Computed values

N migration (outward) at RuAl(100) (Al termination) (7 N adatoms per cell (9.8 nm⁻²), the most weakly bound one resurfacing from its preferred site at most 2.15 Å deep to its preferred surface site while the rest remain adsorbed) was studied in BEEF-vdW on rescaled rev-vdW-DF2 geometries (remark: not checked against measurements; not the effective barrier, as the route passes a lower minimum that would trap the atom), where its ETS − EIS without zero-point energy equals 1.92 eV.
a missing Ge atom close to the GeO2/Ge(001) heterointerface (5.1 Å into Ge from interface 1, 4-fold Ge-coordinated site) was studied in DFT-r2SCAN (remark: one site in one model; shallow levels aren't counted), where its energetically favored charge state with EF at the VBM of germanium equals -1 e and its thermodynamically stable charge state for EF at the Ge CBM equals -2 e.
Within RPBE, Zr diffusion along the (10-11)[1-210] symmetric tilt grain boundary in hcp Ru (remark: the same calculation in r2SCAN missed its lab check) is found to have a diffusion activation energy along [1-210], including any defect formation of 3.47 eV, a diffusion activation energy along [10-1-2], including any defect formation of 4.29 eV, a change in diffusion activation energy from bulk to boundary (direction of lowest activation energy) of -0.95 eV and an activation energy in the easiest direction minus the bulk value, plus the segregation energy of -1.51 eV.
A Zn atom (bonded to 4 O at 1.90 to 2.06 Å) (the 2nd highest in coupling of 3 such) in a-In-Zn-O (cation ratio In:Zn = 1:1) (non-defective cell, melt-quench realization 6) was studied in r2SCAN with semicore states (remark: such values missed their lab check; a learned potential made the glass), where its ⁶⁷Zn NMR quadrupolar coupling parameter C_Q equals 27.0 MHz.
A Ca–Li defect pair (Ca_Ga–Li_Ga) in β-gallium sesquioxide (charge 0, spin 1/2, on the Ga site with 4 O at a mean 1.84 Å and the Ga site with 6 O at a mean 2.00 Å, about C1 symmetry, nucleus: Ga with 4 O at 1.79 to 2.00 Å, 2.77 Å from the atom with the most spin) was studied in r2SCAN on HSE06 geometries, where its ⁶⁹Ga nuclear quadrupole coupling eQV_zz/h equals 56.5 MHz and its N↑ − N↓ in the atom's Voronoi cell equals -0.002 electrons.
WC (tungsten monocarbide) (P-6m2) (WC structure type, triaxial (hydrostatic) tensile loading) was studied in DFT-r2SCAN (remark: past the first instability in r2SCAN), where its lowest phonon frequency at 12% mean linear strain (small-supercell wavevectors, translational modes excluded, negative if imaginary) equals -4.42 THz.
Within binary-encounter-Bethe (BEB) theory on G0W0 levels//ωB97X-D3(BJ), gaseous FeCp(NH2) (name: amido(cyclopentadienyl)iron) (remark: not checked against measurements) is found to have a σ_max (total electron-impact ionization) of 18.7 Å² and an energy of the electron-impact ionisation cross-section maximum of 78 eV.
La on Zr's site in HfZrO4 (Pc) (net spin 2 μB at charge +1 and 1 μB at charge 0) was studied in DD-r2SCAN (remark: the same atoms are lower as another defect; such values missed their lab check), where its effective vibrational quantum ħΩ at charge +1 along the generalized coordinate Q between charge states +1 and 0 equals 30 meV, its relaxation energy in charge state 0, from the equilibrium geometry of charge state +1 equals 1.39 eV, its Huang–Rhys factor on the q = 0 potential energy surface, starting from the q = +1 structure equals 37, its effective vibrational quantum ħΩ at charge 0 along the generalized coordinate Q between charge states +1 and 0 equals 32 meV and its spectral width of the emission at T = 0 K (e⁻ capture, initial q = +1) equals 0.58 eV.
A C–F defect pair (C_Si–F_C) in 4H-carborundum (4H polytype, charge 0, spin 1/2, on the hexagonal site of Si and the quasi-cubic site of C, about Cs symmetry, nucleus: Si with 4 C at 1.88 to 1.91 Å, 2.8 Å from the atom with the most spin, mean of 2 alike) was studied in PBEsol on HSE06 geometries (remark: the isotropic part lacks core polarization), where its A_iso(²⁹Si) equals -20.6 MHz and its A_dip(²⁹Si) (A∥ = A_iso + 2A_dip) equals -1.65 MHz.
the reaction chd* → cyclo[CH2CHCHCHCHCH]* + H* on Ir(111) precovered with 2.5 Me-amd per nm² (1.61 nm² cell, Me-amd: N,N'-dimethylacetamidinate, chd: 1,3-cyclohexadiene) was studied in rev-vdW-DF2 (remark: this method missed its lab check on clean surfaces' barriers; the clean surface's cell may differ in width), where its transition-state energy relative to that on the clean surface, both referenced to the gas phase equals 1.19 eV.
Within a collision-limit estimate on ωB97M-V//PBE0-D3(BJ), the gas-phase reaction Cr(CO)5(NH3) → Cr(CO)4(NH3) + CO (remark: not checked against measurements) is found to have a maximum possible log10 k∞ at 200 °C, k∞ in s⁻¹ of 3.3, a maximum possible log10 k∞ at 300 °C, k∞ in s⁻¹ of 6.0 and a maximum possible log10 k∞ at 400 °C, k∞ in s⁻¹ of 7.8.
Within RPBE//rev-vdW-DF2, the reaction cyclo[C(CH3)(NCH3)N(CH3)SiH]* → SiHC(CH3)(NCH3)2* on Co(0001) (remark: not checked against measurements) is found to have a ΔE of reaction with adsorbates at infinite separation of 1.03 eV.